DFT results

We ran r²SCAN with HSE06 band edges on the interface between tantalum diboride and gallium antimonide (001) (remark: this method failed a lab check: a barrier's change between two contacts on one III–V crystal; this method failed a lab check: a barrier's change between two nitrides or other such compounds on Si or Ge) and found that its n-type SBH is 0.285 eV and its p-type SBH is 0.252 eV. In the lab, Ag on ZnSe shows a Schottky barrier for electrons of 1.21 eV (300 K, n-type). We ran r²SCAN with HSE06 band edges on the interface between silver and zinc selenide (001) (remark: this method failed a lab check: a barrier's change between two contacts on one III–V crystal; this method failed a lab check: a barrier's change between two nitrides or other such compounds on Si or Ge) and found that its n-type SBH is 1.31 eV and its p-type SBH is 0.978 eV. When a CsCl-type SmRh(111)/orthorhombic thorium diselenide (001) Schottky contact is calculated with r²SCAN+rVV10 with HSE06 band edges (remark: this method failed a lab check: a barrier's change between two metals on one substrate; 4f levels left out), the n-type SBH is 0.00555 eV and the p-type SBH is 1.05 eV. When I4/m Ti5Te4(100) on Pnma Sr3SiO(100) is calculated with r²SCAN+rVV10 with HSE06 band edges (remark: this method failed a lab check: a barrier's change between two metals on one substrate), the n-type SBH is 0.650 eV and the p-type SBH is 0.0333 eV. When a hexagonal vanadium diboride (10-11)/rhombohedral RbErS2(10-14) Schottky contact is calculated with r²SCAN+rVV10 with HSE06 band edges (remark: this method failed a lab check: a barrier's change between two metals on one substrate; 4f levels left out), the n-type SBH is 0.945 eV and the p-type SBH is 2.22 eV. We ran r²SCAN+rVV10 with HSE06 band edges on a film of cobalt(0001) on rock salt-structured strontium oxide (001) and found that its n-type SBH is 2.29 eV. When P63/mmc Tc(10-10) on I4/mmm Ba4Sb2O(001) is calculated with r²SCAN+rVV10 with HSE06 band edges (remark: this method failed a lab check: a barrier's change between two metals on one substrate), the n-type SBH is -0.0465 eV and the p-type SBH is 1.00 eV. When a tetragonal Pd4Se(100)/orthorhombic InGaN2(100) [wurtzite (11-20)] Schottky contact is calculated with r²SCAN+rVV10 with HSE06 band edges (remark: this method failed a lab check: a barrier's change between two metals on one substrate), the n-type SBH is 0.739 eV and the p-type SBH is 0.855 eV. When a film of titanium nitride (001) on silica(100) (rutile type) is calculated with r²SCAN+rVV10 with HSE06 band edges, the n-type SBH is 1.54 eV. We ran r²SCAN+rVV10 with HSE06 band edges on Im-3m Nb(111) on P-3m1 MgO2H2(0001) (remark: this method failed a lab check: a barrier's change between two metals on one substrate) and found that its n-type SBH is 1.70 eV and its p-type SBH is 4.84 eV. We ran r²SCAN+rVV10 with HSE06 band edges on Pa-3 PdAs2(100) on Pnma AlO2H(100) (remark: this method failed a lab check: a barrier's change between two metals on one substrate) and found that its n-type SBH is 4.77 eV and its p-type SBH is 3.08 eV. We ran r²SCAN+rVV10 with HSE06 band edges on a monoclinic niobium diarsenide (001)/trigonal AgScSe2(10-10) Schottky contact (remark: this method failed a lab check: a barrier's change between two metals on one substrate) and found that its n-type SBH is 0.640 eV and its p-type SBH is 0.711 eV. We ran r²SCAN+rVV10 with HSE06 band edges on a tetragonal zirconium dihydride (112)/α-SnWO4(010) Schottky contact (remark: this method failed a lab check: a barrier's change between two metals on one substrate) and found that its n-type SBH is 0.00369 eV and its p-type SBH is 1.77 eV. We ran r²SCAN+rVV10 with HSE06 band edges on an orthorhombic palladium monogermanide (011)/monoclinic arsenic telluride (001) Schottky contact (remark: this method failed a lab check: a barrier's change between two metals on one substrate) and found that its n-type SBH is 0.129 eV and its p-type SBH is 0.536 eV. When a 1T-PtTe2(0001)/tetragonal silver aluminum selenide (101) Schottky contact is calculated with r²SCAN+rVV10 with HSE06 band edges (remark: this method failed a lab check: a barrier's change between two metals on one substrate), the n-type SBH is 0.977 eV and the p-type SBH is 1.34 eV. We ran r²SCAN+rVV10 with HSE06 band edges on a D03 triiron aluminide (100)/spinel cobalt(II,III) oxide (100) Schottky contact, fit 2 (remark: this method failed a lab check: a barrier's change between two metals on one substrate) and found that its n-type SBH is 1.42 eV and its p-type SBH is 1.78 eV. When monolayer phosphorene on Ti(10-11) is calculated with r²SCAN+rVV10 with HSE06 band edges (remark: the sheet didn't stay whole; this method failed a lab check: a barrier's change between two contacts, against spectra), the n-type SBH is 0.938 eV and the p-type SBH is 0.579 eV. We ran r²SCAN+rVV10 with HSE06 band edges on Fm-3m Ag(100) on P-3m1 La2O2Se(01-11) (remark: this method failed a lab check: a barrier's change between two metals on one substrate) and found that its n-type SBH is 1.32 eV and its p-type SBH is 1.94 eV. When a cubic TiW(111) [bcc (111)]/tetragonal lanthanum copper oxyselenide (100) Schottky contact is calculated with r²SCAN+rVV10 with HSE06 band edges (remark: this method failed a lab check: a barrier's change between two metals on one substrate), the n-type SBH is 1.25 eV and the p-type SBH is 1.37 eV. When a hexagonal niobium nitride (10-10)/orthorhombic potassium niobate (100) Schottky contact is calculated with r²SCAN+rVV10 with HSE06 band edges (remark: this method failed a lab check: a barrier's change between two metals on one substrate), the n-type SBH is -0.0419 eV and the p-type SBH is 3.33 eV. We ran r²SCAN+rVV10 with HSE06 band edges on Im-3m W(110) on Fd-3m Gd2Sn2O7(110) (remark: this method failed a lab check: a barrier's change between two metals on one substrate; 4f levels left out) and found that its n-type SBH is 0.674 eV and its p-type SBH is 3.88 eV. We ran r²SCAN+rVV10 with HSE06 band edges on a WC-type molybdenum phosphide (10-11)/tetragonal boron phosphate (100) Schottky contact (remark: this method failed a lab check: a barrier's change between two metals on one substrate) and found that its n-type SBH is 1.61 eV and its p-type SBH is 8.03 eV. We ran r²SCAN with hybrid band edges on a film of a-Si0.8P0.2O2.1 on 4H-SiC (remark: a learned potential made the glass; this method failed a lab check: barrier for electrons) and found that its conduction band offset (CBO, barrier for electrons) is 3.61 eV. When molybdenum ditelluride monolayer/vanadium disulfide is calculated with r²SCAN+rVV10 with HSE06 band edges (remark: this method failed a lab check: a barrier's change between two contacts, against spectra), the n-type SBH is 1.31 eV and the p-type SBH is 0.0638 eV.